We ran PBEsol on r2SCAN geometries on interstitial silver (Ag_i) diffusion in VN (vanadium(III) nitride) [P-6m2, #187] (remark: not checked against measurements) and found that its E_int − E_min, with E_int for the true interstitial and E_min for the lowest-energy form, on a host site is 0.89 eV.